First-principles data

## ZnCoF₅ (zinc cobalt fluoride) (P1̄)
r²SCAN+U results
electrons per atom (filled shells, Zn 3d): 9.9
band centre from the valence band top (filled shells, Zn 3d): -3.14 eV
electrons per atom (filled shells, Co 3d): 6.6
band centre from the valence band top (filled shells, Co 3d): -4.80 eV
electrons per atom (filled shells, F 2p): 5.7
band centre from the valence band top (filled shells, F 2p): -2.79 eV

## Ti₃SnO₇ (titanium tin oxide) (P2₁/m)
r²SCAN results
electrons per atom (filled shells, O 2p): 4.9
band centre from the valence band top (filled shells, O 2p): -3.74 eV

## Rh-Pd-Zn compound RhPd₂Zn₃ (P4/mmm)
r²SCAN results
electrons per atom (filled shells, Rh 4d): 8.8
band centre from the Fermi level (filled shells, Rh 4d): -2.17 eV
electrons per atom (filled shells, Pd 4d): 9.6
band centre from the Fermi level (filled shells, Pd 4d): -3.32 eV
electrons per atom (filled shells, Zn 3d): 10
band centre from the Fermi level (filled shells, Zn 3d): -7.28 eV

## Mg-Pd-Sn compound MgPd₆Sn (P4/mmm)
r²SCAN results
electrons per atom (filled shells, Pd 4d): 9.4
band centre from the Fermi level (filled shells, Pd 4d): -2.58 eV
electrons per atom (filled shells, Sn 5s): 1.4
band centre from the Fermi level (filled shells, Sn 5s): -7.54 eV
electrons per atom (filled shells, Sn 5p): 2.4
band centre from the Fermi level (filled shells, Sn 5p): -4.23 eV

## Mg-Ru-Pd compound Mg₈RuPd₂ (Immm)
r²SCAN results
electrons per atom (filled shells, Ru 4d): 8.2
band centre from the Fermi level (filled shells, Ru 4d): -1.48 eV
electrons per atom (filled shells, Pd 4d): 9.7
band centre from the Fermi level (filled shells, Pd 4d): -3.29 eV

## Ag-Au-Zn-In compound Ag₂Au₅Zn₂In (P4/mbm)
r²SCAN results
electrons per atom (filled shells, Ag 4d): 9.9
band centre from the Fermi level (filled shells, Ag 4d): -4.66 eV
electrons per atom (filled shells, Au 5d): 9.7
band centre from the Fermi level (filled shells, Au 5d): -4.82 eV
electrons per atom (filled shells, Zn 3d): 10
band centre from the Fermi level (filled shells, Zn 3d): -7.88 eV

## TlInCl₃ (thallium indium chloride) (P3̄)
r²SCAN+rVV10 results
electrons per atom (filled shells, Cl 3p): 5.4
band centre from the valence band top (filled shells, Cl 3p): -2.03 eV

## BaCa6V4O17 (R-3m)
r²SCAN results
electrons per atom (filled shells, Ba 5p): 5.9
band centre from the valence band top (filled shells, Ba 5p): -11.43 eV
electrons per atom (filled shells, V 3d): 3.0
band centre from the valence band top (filled shells, V 3d): -4.14 eV
electrons per atom (filled shells, O 2p): 5.0
band centre from the valence band top (filled shells, O 2p): -2.95 eV

## BiNi₂FeO₆ (bismuth nickel iron oxide) (R3)
r²SCAN+U results
electrons per atom (filled shells, Fe 3d): 5.6
band centre from the valence band top (filled shells, Fe 3d): -5.95 eV
electrons per atom (filled shells, O 2p): 5.1
band centre from the valence band top (filled shells, O 2p): -3.00 eV

## Nb5Ru6In (P2/m)
r²SCAN results
electrons per atom (filled shells, In 5p): 2.3
band centre from the Fermi level (filled shells, In 5p): -3.83 eV

## cubic LiRhO₂
r²SCAN results
electrons per atom (filled shells, Rh 4d): 7.4
band centre from the valence band top (filled shells, Rh 4d): -2.39 eV
electrons per atom (filled shells, O 2p): 5.0
band centre from the valence band top (filled shells, O 2p): -4.54 eV

## Ba8ZnGe2 (C2/m)
r²SCAN results
electrons per atom (filled shells, Ba 5p): 6.0
band centre from the Fermi level (filled shells, Ba 5p): -14.55 eV
electrons per atom (filled shells, Zn 3d): 10
band centre from the Fermi level (filled shells, Zn 3d): -7.07 eV
electrons per atom (filled shells, Ge 4s): 1.8
band centre from the Fermi level (filled shells, Ge 4s): -7.58 eV

## ThWO₄(TeO₃) (P2₁/c)
r²SCAN results
electrons per atom (filled shells, Te 5s): 1.4
band centre from the valence band top (filled shells, Te 5s): -8.05 eV
electrons per atom (filled shells, Te 5p): 1.8
band centre from the valence band top (filled shells, Te 5p): -4.15 eV
electrons per atom (filled shells, O 2p): 4.8
band centre from the valence band top (filled shells, O 2p): -2.46 eV

## Ce-Cu-Sn compound CeCu₅Sn (Pnma)
r²SCAN results
electrons per atom (filled shells, Ce 5d): 2.6
band centre from the Fermi level (filled shells, Ce 5d): -2.97 eV
electrons per atom (filled shells, Ce 4f): 1.2
band centre from the Fermi level (filled shells, Ce 4f): -0.41 eV
electrons per atom (filled shells, Cu 3d): 9.7
band centre from the Fermi level (filled shells, Cu 3d): -3.17 eV

## TlCd2InCl8 (C2/m)
r²SCAN+rVV10 results
electrons per atom (filled shells, Tl 6s): 2.0
band centre from the valence band top (filled shells, Tl 6s): -2.77 eV
electrons per atom (filled shells, Tl 6p): 0.7
electrons per atom (filled shells, Cd 4d): 10
band centre from the valence band top (filled shells, Cd 4d): -7.10 eV
electrons per atom (filled shells, In 5s): 0.8

## Ti-Rh-Zn-In compound TiRh₄Zn₂In (P4/mmm)
r²SCAN results
electrons per atom (filled shells, In 5s): 1.2
band centre from the Fermi level (filled shells, In 5s): -6.72 eV
electrons per atom (filled shells, In 5p): 2.4
band centre from the Fermi level (filled shells, In 5p): -3.82 eV

## Rb3K2CuSb2 (R-3m)
r²SCAN+rVV10 results
electrons per atom (filled shells, Sb 5s): 1.7
band centre from the valence band top (filled shells, Sb 5s): -7.96 eV
electrons per atom (filled shells, Sb 5p): 4.7
band centre from the valence band top (filled shells, Sb 5p): -0.94 eV

## CaRhSi₂ (calcium rhodium silicide) (Cmcm)
r²SCAN results
electrons per atom (filled shells, Rh 4d): 8.5
band centre from the Fermi level (filled shells, Rh 4d): -3.26 eV
electrons per atom (filled shells, Si 3p): 3.0
band centre from the Fermi level (filled shells, Si 3p): -3.46 eV

## C₆H₂₂N₄OS₃Sn (P1̄)
r²SCAN+rVV10 results
electrons per atom (filled shells, S 3p): 4.8
band centre from the valence band top (filled shells, S 3p): -1.14 eV

## LaMgPd4Sb2 (R-3m)
r²SCAN results
electrons per atom (filled shells, Sb 5s): 1.5
band centre from the Fermi level (filled shells, Sb 5s): -10.12 eV
electrons per atom (filled shells, Sb 5p): 3.6
band centre from the Fermi level (filled shells, Sb 5p): -3.61 eV

## La₂MgSnN (lanthanum magnesium tin nitride) (P4/mmm)
r²SCAN results
electrons per atom (filled shells, Sn 5p): 3.1
band centre from the Fermi level (filled shells, Sn 5p): -2.00 eV
electrons per atom (filled shells, N 2p): 4.2
band centre from the Fermi level (filled shells, N 2p): -3.39 eV

## BaS₂ (barium disulfide) (C2/c)
r²SCAN+rVV10 results
electrons per atom (filled shells, Ba 5p): 6.0
band centre from the valence band top (filled shells, Ba 5p): -12.09 eV
electrons per atom (filled shells, S 3p): 4.8
band centre from the valence band top (filled shells, S 3p): -2.31 eV

## Li₄RhH₅ (lithium rhodium hydride) (I4/mmm)
r²SCAN results
electrons per atom (filled shells, Rh 4d): 8.6
band centre from the Fermi level (filled shells, Rh 4d): -3.60 eV
electrons per atom (filled shells, H 1s): 1.4
band centre from the Fermi level (filled shells, H 1s): -6.17 eV

## Ti₃AlO (titanium aluminum oxide) (Cmcm)
r²SCAN results
electrons per atom (filled shells, Ti 3d): 2.9
band centre from the Fermi level (filled shells, Ti 3d): -1.70 eV
electrons per atom (filled shells, Al 3p): 2.5
band centre from the Fermi level (filled shells, Al 3p): -2.57 eV
electrons per atom (filled shells, O 2p): 4.9
band centre from the Fermi level (filled shells, O 2p): -7.62 eV